Computed values

According to r²SCAN, ScWBe2B2 (P-3m1) has a heat of formation of -0.42 eV per atom.
According to DD-RSH-CAM with spin-orbit coupling, K2SnAs2 (Ibam, #72) has a calculated band gap Eg of 2.13 eV.
At the PBE0 level, KSc(SO4)2 (C2, #5) shows a calculated direct gap Eg^dir of 7.63 eV, a mass density of 2.30 g cm⁻³ and a decomposition energy (negative if stable) of 82 meV atom⁻¹. When KSc(SO4)2 (monoclinic, KFe(SO4)2 type, C2/m) is measured, the density is 2.49 g/cm³ (directly measured density).
According to HSE06, KLi2P (Pmmn, #59) has an atomic volume of 21.6 Å³ per atom.
At the r²SCAN level, Fe2ZnGaAl4 (Cmmm, #65) shows a mass density of 4.78 g cm⁻³, a decomposition energy (negative if stable) of 45 meV atom⁻¹ and an E_coh of 3.64 eV per atom.
According to r2SCAN+rVV10, TaSiCl8 (C2/m) has an atomic volume of 27.0 Å³ per atom.
At the r2SCAN+rVV10 level, Mg3Mn2V2O8 (C2/m) shows a mass density of 4.57 g cm⁻³, a decomposition energy (negative if stable) of 85 meV atom⁻¹ and an E_coh of 5.56 eV per atom.
According to r²SCAN, Ag6Al2Si2O9 (P-1, #2) has a mass density of 5.53 g cm⁻³ and an E_coh of 4.96 eV per atom.
According to PBE, Gd3Mg4Ag2 (P-6, #174) has a bulk modulus B of 46 GPa.
According to r²SCAN, Na2Ni3MnO8 (C2/m, #12) has a magnetic moment per atom of 0.36 μ_B/atom.
According to r²SCAN, Mn3Co3B2 (P2_1, #4) has a heat of formation of -0.23 eV per atom.
According to r2SCAN+U+rVV10, CsCo2Cl5 (P31m, #157) has an atomic volume of 27.1 Å³ per atom.
At the r²SCAN level, LaCu2Ag3 (P6/mmm, #191) shows an atomic volume of 19.0 Å³ per atom.
At the PBE level, YPb (Pm-3m, #221) shows a magnetic moment per atom of 0.00 μ_B/atom.
According to r²SCAN, GdMg3Ag4 (Im-3m, #229) has a maximum local magnetic moment of 7.24 Bohr magnetons, a spontaneous magnetization of 0.58 T, a magnitude of the spin polarisation P at the Fermi energy of 18 % and an energy of the lowest non-ferromagnetic order relative to the ferromagnetic state of 35 meV per magnetic atom.
At the r²SCAN level, CuCdVO4 (Cmcm, #63) shows a calculated band gap Eg of 1.19 eV.